Cs1 I1 Se5 Si12 Te7 Zr12 in No. 38 by r²SCAN+rVV10 → average volume per atom 22.3 Å^3/atom
B4 Be1 W4 in No. 38 by DFT (r2SCAN) → average volume per atom 10.1 Å^3/atom
Al7 Nb1 O48 Ru1 Si15 in No. 1 by r²SCAN+rVV10 → average volume per atom 12.0 Å^3/atom
NiAl2O4 spinel by DFT (r2SCAN) → average volume per atom 9.4 Å^3/atom